{"formula": "amorphous Ga13Ge25Se62 (at.%)", "xc": "r2SCAN+rVV10", "remark": "a learned potential made the glass", "electronic dielectric constant": 6.95, "static dielectric constant": 11.5}
{"formula": "amorphous (HfO2)0.62(SiO2)0.38", "xc": "r2SCAN+rVV10", "remark": "a learned potential made the glass", "electronic dielectric constant": 3.50, "static dielectric constant": 14.2}
{"formula": "amorphous Ge14Sb37S49 (at.%)", "xc": "r2SCAN+rVV10", "remark": "a learned potential made the glass", "electronic dielectric constant": 9.70, "static dielectric constant": 20.3}
{"formula": "amorphous Al57Si36Y7 oxide", "xc": "r2SCAN+rVV10", "remark": "a learned potential made the glass", "electronic dielectric constant": 2.64, "static dielectric constant": 7.26}